Compound & Space group & Method & Remark & B0 [GPa] \\
\hline
tetragonal Ta4CrW3N4 & I4mm & MACE-MPA-0 (machine-learned potential) & - & 311 \\
Sc2RuNi & Fm-3m & DFT (PBEsol) & - & 140 \\
monoclinic Ag3In2Sn2 & C2/m & DFT (PBEsol) & - & 63 \\
tetragonal Cs2TlCl5 & I4mm & PET-OMAD-S+D3(BJ) (machine-learned potential) & - & 14 \\
monoclinic In6TeS3Se2 & Cm & PET-OMAD-S+D3(BJ) (machine-learned potential) & - & 34 \\
Sn4Pb3GeSe2Te6 & Pm & PET-MAD-S 1.6 (machine-learned potential) & - & 25 \\
rhombohedral BaRhZn2 & R3m & PET-OMat-S (machine-learned potential) & - & 46 \\
trigonal RbLiSnBr6 & P312 & SevenNet-l3i5+D3(BJ) (machine-learned potential) & - & 13 \\
monoclinic AgC2O2 & P21/c & DFT (PBEsol) & - & 22 \\
Ti2V2SiC2 & C2/m & MACE-MPA-0 (machine-learned potential) & doubtful: it relaxed to a cell whose proportions differ from the given one's by over 8% & 117 \\
trigonal K2PbSnAs2 & P3m1 & PET-MAD-S 1.6+D3(BJ) (machine-learned potential) & - & 29 \\
cubic Fe4SiGe3 & Im-3m & r2SCAN meta-GGA & - & 225 \\